First-principles data

compound, space group, theory, result
C10H20F2N2O2Si2, "P21/c, monoclinic", r2SCAN+rVV10, N 2p PDOS per atom integrated over occupied states 3.1; DOS-weighted average of E − E_VBM over occupied N 2p states -4.52 eV; H 1s PDOS per atom integrated over occupied states 0.7; DOS-weighted average of E − E_VBM over occupied H 1s states -5.00 eV; Si 3p PDOS per atom integrated over occupied states 1.5; DOS-weighted average of E − E_VBM over occupied Si 3p states -4.16 eV
MnH2Te2, "C2/m, monoclinic", r2SCAN+rVV10, Te 5p PDOS per atom integrated over occupied states 4.4; E_F-referenced center of mass of the occupied Te 5p partial DOS -2.86 eV
ScCrAs2, "R-3m, rhombohedral", r²SCAN, Sc 3d PDOS per atom integrated over occupied states 1.8; E_F-referenced center of mass of the occupied Sc 3d partial DOS -2.85 eV; Cr 3d PDOS per atom integrated over occupied states 4.9; E_F-referenced center of mass of the occupied Cr 3d partial DOS -2.49 eV; As 4s PDOS per atom integrated over occupied states 1.6; E_F-referenced center of mass of the occupied As 4s partial DOS -11.24 eV
PuZn2, "Fd-3m, cubic", r²SCAN, Pu 6d PDOS per atom integrated over occupied states 3.1; E_F-referenced center of mass of the occupied Pu 6d partial DOS -2.38 eV; Pu 5f PDOS per atom integrated over occupied states 5.5; E_F-referenced center of mass of the occupied Pu 5f partial DOS -0.85 eV; Zn 3d PDOS per atom integrated over occupied states 9.9; E_F-referenced center of mass of the occupied Zn 3d partial DOS -7.33 eV
Sm2NiGa9Ge2, "P4/nmm, tetragonal", r²SCAN, Ga 4p PDOS per atom integrated over occupied states 2.0; E_F-referenced center of mass of the occupied Ga 4p partial DOS -3.78 eV; Ge 4s PDOS per atom integrated over occupied states 1.3; E_F-referenced center of mass of the occupied Ge 4s partial DOS -8.62 eV; Ge 4p PDOS per atom integrated over occupied states 2.6; E_F-referenced center of mass of the occupied Ge 4p partial DOS -3.49 eV
ordered Rb0.25Li0.75HgBr3, "R32, rhombohedral", r2SCAN+rVV10, Rb 4p PDOS per atom integrated over occupied states 6.0; DOS-weighted average of E − E_VBM over occupied Rb 4p states -9.64 eV; Hg 5d PDOS per atom integrated over occupied states 10; DOS-weighted average of E − E_VBM over occupied Hg 5d states -5.84 eV; Br 4p PDOS per atom integrated over occupied states 5.6; DOS-weighted average of E − E_VBM over occupied Br 4p states -1.48 eV
Ca8PdPt5, "I-4, tetragonal", r²SCAN, Pd 4d PDOS per atom integrated over occupied states 9.8; E_F-referenced center of mass of the occupied Pd 4d partial DOS -2.68 eV; Pt 5d PDOS per atom integrated over occupied states 9.6; E_F-referenced center of mass of the occupied Pt 5d partial DOS -2.77 eV
La3Pt8Au, "R3m, rhombohedral", r²SCAN, Au 5d PDOS per atom integrated over occupied states 9.7; E_F-referenced center of mass of the occupied Au 5d partial DOS -3.94 eV
Ba2Ac2Fe4O11, Cmmm, r2SCAN+U, Ac 5f PDOS per atom integrated over occupied states 0.4; DOS-weighted average of E − E_VBM over occupied Ac 5f states -2.44 eV; O 2p PDOS per atom integrated over occupied states 5.1; DOS-weighted average of E − E_VBM over occupied O 2p states -2.28 eV
Fr2SnAs2S6, "P-3m1, trigonal", r2SCAN+rVV10, Sn 5s PDOS per atom integrated over occupied states 1.2; DOS-weighted average of E − E_VBM over occupied Sn 5s states -8.11 eV; Sn 5p PDOS per atom integrated over occupied states 2.0; As 4s PDOS per atom integrated over occupied states 1.7; DOS-weighted average of E − E_VBM over occupied As 4s states -10.70 eV; As 4p PDOS per atom integrated over occupied states 2.8
C22H32N2O11, "P1, triclinic", r2SCAN+rVV10, N 2p PDOS per atom integrated over occupied states 3.9; DOS-weighted average of E − E_VBM over occupied N 2p states -6.79 eV
SrLa5In6, "Immm, orthorhombic", r²SCAN, La 5d PDOS per atom integrated over occupied states 2.2; E_F-referenced center of mass of the occupied La 5d partial DOS -1.75 eV; La 4f PDOS per atom integrated over occupied states 0.1; E_F-referenced center of mass of the occupied La 4f partial DOS -0.95 eV; In 5s PDOS per atom integrated over occupied states 1.3; E_F-referenced center of mass of the occupied In 5s partial DOS -5.32 eV
Ba2Pt6ZnSn, C2/m, r²SCAN, Sn 5s PDOS per atom integrated over occupied states 1.5; E_F-referenced center of mass of the occupied Sn 5s partial DOS -8.08 eV; Sn 5p PDOS per atom integrated over occupied states 2.9; E_F-referenced center of mass of the occupied Sn 5p partial DOS -3.45 eV
C5H12CuIN2S, "P-1, triclinic", r2SCAN+rVV10, C 2p PDOS per atom integrated over occupied states 2.9; DOS-weighted average of E − E_VBM over occupied C 2p states -6.73 eV; S 3p PDOS per atom integrated over occupied states 4.4; DOS-weighted average of E − E_VBM over occupied S 3p states -4.20 eV; I 5p PDOS per atom integrated over occupied states 5.7; DOS-weighted average of E − E_VBM over occupied I 5p states -2.10 eV
Ti2Ni2RhPtAl2, "P-4m2, tetragonal", r²SCAN, Pt 5d PDOS per atom integrated over occupied states 8.9; E_F-referenced center of mass of the occupied Pt 5d partial DOS -4.70 eV; Al 3p PDOS per atom integrated over occupied states 2.6; E_F-referenced center of mass of the occupied Al 3p partial DOS -3.84 eV
Cs2Br3Cl6, C2/c, r2SCAN+rVV10, Cs 5p PDOS per atom integrated over occupied states 6.0; DOS-weighted average of E − E_VBM over occupied Cs 5p states -6.55 eV; Br 4p PDOS per atom integrated over occupied states 4.8; DOS-weighted average of E − E_VBM over occupied Br 4p states -2.39 eV; Cl 3p PDOS per atom integrated over occupied states 5.4; DOS-weighted average of E − E_VBM over occupied Cl 3p states -1.69 eV
MnGe13Si17P, "Pm, monoclinic", r²SCAN, Mn 3d PDOS per atom integrated over occupied states 5.5; DOS-weighted average of E − E_VBM over occupied Mn 3d states -2.82 eV; Ge 4s PDOS per atom integrated over occupied states 1.3; DOS-weighted average of E − E_VBM over occupied Ge 4s states -9.31 eV; Ge 4p PDOS per atom integrated over occupied states 2.7; DOS-weighted average of E − E_VBM over occupied Ge 4p states -3.69 eV
ZnCrO(PO4), "C2/c, monoclinic", r2SCAN+U, O 2p PDOS per atom integrated over occupied states 5.1; DOS-weighted average of E − E_VBM over occupied O 2p states -4.46 eV
Ca3Cu2Sn2P4, "P-3m1, trigonal", r2SCAN+rVV10, Cu 3d PDOS per atom integrated over occupied states 9.8; E_F-referenced center of mass of the occupied Cu 3d partial DOS -3.76 eV; Sn 5s PDOS per atom integrated over occupied states 1.7; E_F-referenced center of mass of the occupied Sn 5s partial DOS -6.93 eV; Sn 5p PDOS per atom integrated over occupied states 2.1; P 3p PDOS per atom integrated over occupied states 4.4
Fr2RbH3, I4/mmm, r2SCAN+rVV10, Rb 4p PDOS per atom integrated over occupied states 6.0; DOS-weighted average of E − E_VBM over occupied Rb 4p states -11.01 eV; H 1s PDOS per atom integrated over occupied states 1.6; DOS-weighted average of E − E_VBM over occupied H 1s states -0.75 eV
VCuZnAl, "P4mm, tetragonal", r²SCAN, Al 3p PDOS per atom integrated over occupied states 2.6; E_F-referenced center of mass of the occupied Al 3p partial DOS -4.17 eV
Sr2MgIr3As4, "P-4m2, tetragonal", r²SCAN, Ir 5d PDOS per atom integrated over occupied states 8.2; E_F-referenced center of mass of the occupied Ir 5d partial DOS -2.73 eV; As 4s PDOS per atom integrated over occupied states 1.7; E_F-referenced center of mass of the occupied As 4s partial DOS -11.77 eV; As 4p PDOS per atom integrated over occupied states 3.9; E_F-referenced center of mass of the occupied As 4p partial DOS -4.02 eV
Ta3Ru, "Pm-3n, cubic", r²SCAN, Ta 5d PDOS per atom integrated over occupied states 4.0; E_F-referenced center of mass of the occupied Ta 5d partial DOS -2.25 eV; Ru 4d PDOS per atom integrated over occupied states 7.2; E_F-referenced center of mass of the occupied Ru 4d partial DOS -2.69 eV
NiAu8Zn2, "C2/m, monoclinic", r²SCAN, Ni 3d PDOS per atom integrated over occupied states 9.0; E_F-referenced center of mass of the occupied Ni 3d partial DOS -1.00 eV; Au 5d PDOS per atom integrated over occupied states 9.8; E_F-referenced center of mass of the occupied Au 5d partial DOS -4.66 eV; Zn 3d PDOS per atom integrated over occupied states 10; E_F-referenced center of mass of the occupied Zn 3d partial DOS -7.80 eV
RbMnCl2F, "P4/mmm, tetragonal", r2SCAN+U, F 2p PDOS per atom integrated over occupied states 5.8; DOS-weighted average of E − E_VBM over occupied F 2p states -3.28 eV
ordered BaPt3Sn0.5Ge0.5, "C2/m, monoclinic", r²SCAN, Ba 5p PDOS per atom integrated over occupied states 6.0; E_F-referenced center of mass of the occupied Ba 5p partial DOS -13.36 eV; Pt 5d PDOS per atom integrated over occupied states 9.2; E_F-referenced center of mass of the occupied Pt 5d partial DOS -3.09 eV; Sn 5s PDOS per atom integrated over occupied states 1.4; E_F-referenced center of mass of the occupied Sn 5s partial DOS -8.36 eV
MgRu2P2, "I4/mmm, tetragonal", r²SCAN, Ru 4d PDOS per atom integrated over occupied states 7.6; E_F-referenced center of mass of the occupied Ru 4d partial DOS -3.19 eV; P 3p PDOS per atom integrated over occupied states 3.5; E_F-referenced center of mass of the occupied P 3p partial DOS -5.57 eV
Mg2Ru5GeB2, P4/mbm, r²SCAN, Ru 4d PDOS per atom integrated over occupied states 7.5; E_F-referenced center of mass of the occupied Ru 4d partial DOS -2.45 eV; Ge 4s PDOS per atom integrated over occupied states 1.3; E_F-referenced center of mass of the occupied Ge 4s partial DOS -9.69 eV; Ge 4p PDOS per atom integrated over occupied states 2.8; E_F-referenced center of mass of the occupied Ge 4p partial DOS -4.15 eV
ScHf2Sn2, "P4/mbm, tetragonal", r²SCAN, Sn 5p PDOS per atom integrated over occupied states 3.0; E_F-referenced center of mass of the occupied Sn 5p partial DOS -2.97 eV
Ag3Sn4, "C2/m, monoclinic", r²SCAN, Ag 4d PDOS per atom integrated over occupied states 9.8; E_F-referenced center of mass of the occupied Ag 4d partial DOS -5.39 eV; Sn 5s PDOS per atom integrated over occupied states 1.7; E_F-referenced center of mass of the occupied Sn 5s partial DOS -6.99 eV; Sn 5p PDOS per atom integrated over occupied states 2.6; E_F-referenced center of mass of the occupied Sn 5p partial DOS -3.02 eV
Pb2CuPaS5, "Cmc21, orthorhombic", r²SCAN, Pb 6s PDOS per atom integrated over occupied states 1.9; DOS-weighted average of E − E_VBM over occupied Pb 6s states -7.40 eV; Pb 6p PDOS per atom integrated over occupied states 1.4; Cu 3d PDOS per atom integrated over occupied states 9.7; DOS-weighted average of E − E_VBM over occupied Cu 3d states -1.91 eV; Pa 6d PDOS per atom integrated over occupied states 2.8
VPd6Ga, "P4/mmm, tetragonal", r²SCAN, Ga 4p PDOS per atom integrated over occupied states 1.9; E_F-referenced center of mass of the occupied Ga 4p partial DOS -4.00 eV